First-principles data

Q: What does BEEF-vdW on rev-vdW-DF2 geometries give for an ordered monolayer of the phosphonic acid C8H19O3P (R-PO(OH)2 → RPO3* + H2, R = octyl) on Ni(111) (clean surface) (remark: this kind of calculation missed its lab check)?
A: The packing density with the lowest energy per molecule (out of 3.21, 3.85 and 4.81) is 3.21 molecules/nm².

Task: estimate the harmonic transition-state theory on r2SCAN+rVV10//rev-vdW-DF2 result for Ni(iPr-amd)2* → Ni(CH<sub>3</sub>CH(CH<sub>3</sub>)NC(CH<sub>3</sub>)NC(CH<sub>3</sub>)CH<sub>3</sub>)(iPr-amd)* + H* on Al/Ni-terminated NiAl(110) precovered with 4.9 C<sub>2</sub>H<sub>5</sub> per nm² (1.64 nm² cell, iPr-amd: N,N'-diisopropylacetamidinate) (remark: the same calculation in rev-vdW-DF2 missed its lab check on clean surfaces' barriers; the barrier may be too high, as the path starts above the reactants' lowest state; may be too fast, as any rise to the separated fragments isn't counted).
Answer: log10 of the forward rate constant in s⁻¹ (200 °C) -3.3, log10 of the forward rate constant in s⁻¹ (300 °C) -0.6, log10 of the forward rate constant in s⁻¹ (400 °C) 1.3 and log10 of the reaction probability per collision from the gas (300 °C, if the layer doesn't block it) -11.5

Q: What does r2SCAN give for V interstitial at the interstitial-type Frank partial dislocation in cubic Si [Fd-3m] (Burgers vector 1/3⟨111⟩, line along ⟨110⟩, fault plane (111), core structure: 5/7 ring, with every atom fourfold, one defect per 15.4 Å of line)?
A: The distance from V to its nearest atom (at the core, charge 0) is 2.44 Å, the Löwdin charge of V (at the core, charge 0) is 0.64 e, the Hirshfeld moment of V (at the core, charge 0) is 2.24 μB, the distance of its best site from the core's centre (charge 0) is 1.8 Å and the excess Voronoi volume of its best site in the clean core (charge 0) is 1.2 %.

Q: What does r2SCAN ΔSCF on r2SCAN+rVV10 geometries give for a C atom (bonded to 3 H and N; C-N 1.46 Å) of intact adsorbed Zr(NMe2)4 on amorphous Si<sub>3</sub>N<sub>4</sub> surface with 4.3 NH<sub>2</sub> and 4.3 NH groups per nm² (surface coverage 0.86 nm⁻²) (remark: not checked against measurements; one small patch, and a learned potential made the glass; the surface is metastable, as it has a lower form; partly dissociated, with a bond stretched by over 18%; a bond of the surface opens)?
A: The core-level C 1s binding-energy shift (relative to C bonded to 3 H and N in gaseous Zr(NMe2)4, a mean over 8 such atoms) is -1.79 eV, the initial-state part of the C 1s shift (relative to C bonded to 3 H and N in gaseous Zr(NMe2)4, a mean over 8 such atoms) is -0.64 eV and the final-state (screening) part of the C 1s shift (relative to C bonded to 3 H and N in gaseous Zr(NMe2)4, a mean over 8 such atoms) is -1.15 eV.

Task: estimate the rev-vdW-DF2 result for the reaction HI* → H* + I* on Rh(111) precovered with 3.0 CH2CHCH2 per nm² (1.01 nm² cell) (remark: this method missed its lab check on clean surfaces' barriers; the saddle is mainly another motion than the bond's breaking).
Answer: reverse activation barrier from the separately adsorbed products 2.16 eV

Q: What does RPBE give for a single Nb adatom on bare C54-TiSi2(001) (surface reaction allowed) (remark: the same calculation in r2SCAN+rVV10 missed its lab check; may include a change of the surface itself; it reacts with the surface, and a lower structure may well be missing; the thin slab distorts; the surface is metastable, as it has a lower form)?
A: The binding energy against the free atom (positive if bound) is 7.85 eV.

Task: estimate the optB88-vdW//rev-vdW-DF2 result for the SiHCl<sub>3</sub>* → SiCl<sub>3</sub>* + H* elementary reaction on Si-terminated IrSi ((011) facet, axes b < a < c) with an Si precoverage of 7.6 per nm² (periodic surface cell of 1.57 square nanometres) (remark: the same calculation in rev-vdW-DF2 missed its lab check on clean surfaces' barriers).
Answer: activation barrier from the adsorbed reactant 0.25 eV, energy of the transition state relative to the gas-phase reactant -0.29 eV and energy of the transition state less that on the clean surface, both relative to the gas 0.16 eV

Task: estimate the PBEsol ΔSCF on HSE06 geometries result for a Hf atom (bonded to 6 O at 1.92 to 2.22 Å; 4.0 Å from the defect's centre; 1.7 Å into the monoclinic HfO2 from the interface) at interstitial H (charge +1; 0.5 Å into the amorphous SiO2 from the interface) in a stack of monoclinic HfO<sub>2</sub>(001) film on an amorphous SiO<sub>2</sub> substrate (remark: atoms' shifts narrowly missed their lab check; one small model of the interface; the frozen core made Hf's shifts 21% too large in test molecules).
Answer: core-level Hf 4f binding-energy shift (relative to the mean line inside the monoclinic HfO2 without the defect) -0.02 eV, initial-state part of the Hf 4f shift (relative to the mean line inside the monoclinic HfO2 without the defect) -0.19 eV and final-state (screening) part of the Hf 4f shift (relative to the mean line inside the monoclinic HfO2 without the defect) 0.17 eV

Task: estimate the r2SCAN result for a Ga atom (bonded to 4 O; 3.36 Å from the defect) at an O vacancy with one H 2.8 Å away (charge -1; as H on metal; the missing O was bonded to 4 In; the metals nearest to the vacant site are In at 1.7 Å, In at 2.0 Å, In at 2.2 Å, In at 2.4 Å and Ga at 3.4 Å) in amorphous In-Ga-Zn-O (In:Ga:Zn = 3:2:1) (remark: such values missed their lab check; a learned potential made the glass; it may ionize in a larger cell; metals trap two of the electrons, and in HSE06 such forms are almost never as stable as charge +1).
Answer: quadrupole coupling C_Q of ⁷¹Ga 14.9 MHz and field-gradient asymmetry η 0.65

Q: What does HSE06 give for an O atom (bonded to 3 Hf at 2.10 to 2.19 Å; 2.4 Å from the defect's centre; 2.0 Å into the amorphous HfO2 from the interface) at an O vacancy (charge +2; 3.3 Å into the amorphous HfO2 from the interface) in a stack of a-HfO<sub>2</sub>/a-InGaZnO<sub>4</sub> stack (remark: one small model of the interface)?
A: The intrinsic-atomic-orbital (IAO) charge of O (ground state) is -0.81 e.

Q: What does DD-r2SCAN give for Bi substituting for In (Bi<sub>In</sub>) in InP (μ<sub>tot</sub>(q = +1) = 1 μB, μ<sub>tot</sub>(q = 0) = 0 μB) (remark: such barriers missed their lab check, and real ones can be far lower)?
A: The classical capture barrier from the configuration-coordinate curves (electron capture at charge +1) is 0.46 eV, the Marcus capture barrier (electron capture at charge +1) is 0.52 eV, the classical capture barrier from the configuration-coordinate curves (hole capture at charge 0) is 0.81 eV and the Marcus capture barrier (hole capture at charge 0) is 0.63 eV.

Task: estimate the r2SCAN result for a Zn atom (bonded to 3 O; to 4 O without the defect; 1.61 Å from the defect) at an O vacancy with one H 2.5 Å away (charge -1; as H on metal; the missing O was bonded to 1 Ga and 3 Zn; the metals nearest to the vacant site are Ga at 1.6 Å, Zn at 1.6 Å, Zn at 1.7 Å, Zn at 2.5 Å and Ga at 3.2 Å) in amorphous gallium zinc oxide with an atomic Ga:Zn ratio of 1:5 (remark: such values missed their lab check; a learned potential made the glass; metals trap two of the electrons, and in HSE06 such forms are almost never as stable as charge +1).
Answer: quadrupole coupling C_Q of ⁶⁷Zn 30.6 MHz and field-gradient asymmetry η 0.62